DFT results

Within DFT (PBEsol), V₂FeCoPtNi₃ (Imm2) is found to have a density of 10.48 g/cm³, a mean distance to the nearest neighbour of 2.498 Å, a mean distance from Fe to its 12 nearest neighbours of 2.526 Å and a mean distance from Co to its 12 nearest neighbours of 2.526 Å.

The (11-20) surface of AgIn3 (P-6m2) (6.5 Å film) was studied in HSE06 hybrid DFT (remark: doubtful: the cells may differ in a second way, such as a distortion that only some of them made, so their differences needn't come from the stated change), where its work function equals 4.03 eV.

ordered Mg₀.₆Zn₀.₄S₀.₂Se₀.₈ (C2) was studied in DSH, where its computed band gap equals 3.89 eV.

HfTiCrSi₂ (Cmmm) was studied in optB86b-vdW, where its density of states within about 0.4 eV of the Fermi level equals 0.583 states/eV per atom.

Within DFT-LDA, Ta₂RhC (R-3m) is found to have a density of states within about 0.4 eV of the Fermi level of 0.560 states/eV per atom.

Carbon substituting for boron in AlB2-type ScB₂ (P6/mmm) (1 in 16) was studied in SOGGA11, where its substitution energy equals 0.48 eV.

Within MACE-MPA-0 (machine-learned potential), Fe2Co5Ge (Pbam) is found to have a formation energy of -0.05 eV/atom.

TiCo₂Ni₃Al₄ (P4mm) was studied in TM, where its density of states within about 0.4 eV of the Fermi level equals 0.666 states/eV per atom.